Computed values

Calculations on a nanosheet of monoclinic V$_2$MnBr$_6$ [C2/m, No. 12] (number of layers: 1) with PBEsol+SOC (remark: not the ground state) yield an electron affinity χ of 4.29 eV.